Simulation summary

otherwise H-terminated Si(001)-(2×1) with rebonded SB steps, reaction GaCl3(g) → GaCl2* + Cl* (dissociative adsorption) at two neighbouring rebonded atoms at a step's foot (bare Si and bare Si), periodic surface cell, 4.73 nm²; r2SCAN+rVV10; length of the new Ga-Si bond in the product 2.38 Å; length of the new Cl-Si bond in the product 2.12 Å